Simulation summary

Q: What does PBEsol give for Mg4Te2SSe (Pmm2)?
A: The bulk elastic modulus is 43 GPa.

Q: What does PBEsol give for Sr2ZnAsBi (P21/m)?
A: The bulk elastic modulus is 31 GPa.

Q: What does HSE06 give for NbCuZn2 (P4/mmm)?
A: The bulk elastic modulus is 129 GPa.

Task: estimate the PBEsol result for Zn2Al3InO8 (R-3m).
Answer: bulk elastic modulus 181 GPa

Q: What does PBEsol give for CsCl-type ruthenium monosilicide?
A: The bulk elastic modulus is 280 GPa.

Task: estimate the PBEsol result for TaZnAl2 (I-4m2).
Answer: bulk elastic modulus 136 GPa

Task: estimate the PBEsol result for Y3PdAg2 (P-3m1).
Answer: bulk elastic modulus 84 GPa

Q: What does PBEsol give for Zr2InZn6 (P6/mmm)?
A: The bulk elastic modulus is 97 GPa.

Q: What does PBEsol give for HfTa2WC4 (Pmm2)?
A: The bulk elastic modulus is 330 GPa.

Task: estimate the PBEsol result for Mg2GeSn (I4/mmm).
Answer: bulk elastic modulus 55 GPa

Q: What does PBEsol give for Zn2SnSiSb2P2 (P1)?
A: The bulk elastic modulus is 64 GPa.

Task: estimate the PET-OMAD-S+D3(BJ) (machine-learned potential) result for Ga5PAs4 (I-4m2).
Answer: bulk elastic modulus 73 GPa

Task: estimate the PET-OMAD-S (machine-learned potential) result for TiW2CN2 (Amm2).
Answer: bulk elastic modulus 320 GPa

Task: estimate the B3LYP result for CaB2GeO6 (R-3).
Answer: bulk elastic modulus 134 GPa

Q: What does GFN1-xTB (tight binding) give for In2Ga3N5 (Imm2)?
A: The bulk elastic modulus is 90 GPa.

Task: estimate the PET-OMAD-S (machine-learned potential) result for GeSnO4 (P2/c).
Answer: bulk elastic modulus 204 GPa

Q: What does PET-OMat-S (machine-learned potential) give for Y3Fe2Cd (P4/mmm)?
A: The bulk elastic modulus is 47 GPa.

Task: estimate the PBEsol result for NaInS2 (R3m).
Answer: bulk elastic modulus 51 GPa

Task: estimate the PBEsol result for Ba4SbAs (P4/mmm).
Answer: bulk elastic modulus 27 GPa

Q: What does PBEsol give for KAlPH (P6_3mc)?
A: The bulk elastic modulus is 41 GPa.

Task: estimate the HSE06 result for Pd2RhAl (P4/mmm).
Answer: bulk elastic modulus 198 GPa

Q: What does PET-OMat-S (machine-learned potential) give for In2GaSb3 (P3m1)?
A: The bulk elastic modulus is 38 GPa.

Q: What does PBEsol give for HfCuGa2 (P4/mmm)?
A: The bulk elastic modulus is 130 GPa.

Task: estimate the PET-MAD-S 1.6 (machine-learned potential) result for Pb3Si5 (Pmm2).
Answer: bulk elastic modulus 57 GPa

Q: What does PBEsol give for Ti7Ge (Pm-3)?
A: The bulk elastic modulus is 120 GPa.

Task: estimate the HSE06+D3(BJ) result for BiSbAlS4I (Cm).
Answer: bulk elastic modulus 38 GPa

Task: estimate the PET-MAD-S 1.6 (machine-learned potential) result for Rh3Cd (P6_3/mmc).
Answer: bulk elastic modulus 183 GPa

Task: estimate the PBEsol result for Cu2BiAlOSe3 (P1) (remark: doubtful: it relaxed to a cell whose proportions differ from the given one's by over 8%).
Answer: bulk elastic modulus 70 GPa

Task: estimate the PET-OMat-S (machine-learned potential) result for Ti2AlSiGe (Imm2).
Answer: bulk elastic modulus 125 GPa

Task: estimate the PET-OMAD-S (machine-learned potential) result for CdHg2ZnS4 (P3m1).
Answer: bulk elastic modulus 61 GPa

Q: What does HSE06 give for YZrPb (P4/nmm)?
A: The bulk elastic modulus is 76 GPa.

Q: What does rVV10 give for Sc2SiGeS6 (R3)?
A: The bulk elastic modulus is 37 GPa.